First-principles data

When Cs2TiCl6 (Fm-3m) (+0.8% biaxial strain in the (001) plane) is calculated with PET-OMAD-S (machine-learned potential), the energy relative to the unstrained cell is 0.227 meV/atom and the mean in-plane stress, positive in tension is 0.152 GPa.
When B$_{2}$AlP$_{2}$Sb (I-4m2, #119) is calculated with HSE06@PBE, the theoretical band gap is 0.9 eV.
We ran GGA-PBE on GeSiO4 (Cmmm) and found that its hole mass (harmonic mean over directions) is 1.323 m_e.
When γ-TiAl (P4/mmm) (+2% uniaxial strain along [110]) is calculated with GGA-PBEsol, the density of states within about 0.2 eV of the Fermi level is 0.905 states/eV per atom, the mean Fermi velocity is 3.717 10⁵ m/s, the Drude plasma energy (mean over directions) is 4.889 eV, the resistivity times mean free path, ρλ (mean over directions) is 8.678 10⁻¹⁶ Ω m², the energy relative to the unstrained cell is 2.605 meV/atom and the uniaxial stress, positive in tension is 2.517 GPa.
We ran GW (G0W0 from PBE) on cubic BN (-1.5% equibiaxial strain in (001)) and found that its theoretical band gap is 5.9 eV. Measurements on unstrained BN (cubic, F-43m) find a band gap of 6.36 eV (indirect).
When GaAlN$_{2}$ (P3m1, #156) (+3% equibiaxial strain in (0001)) is calculated with GW (G0W0 from PBE), the theoretical band gap is 3.8 eV.
When Mg$_{4}$TeSe$_{3}$ (Cm, #8) is calculated with DFT-LDA, the formation energy is -1.1 eV per atom.
When argutite (GeO$_{2}$) (under biaxial strain of +4.5% in the (100) plane, other dimensions fixed) is calculated with optB86b-vdW, the energy relative to the unstrained cell is 59.22 meV/atom and the mean in-plane stress, positive in tension is 20.48 GPa.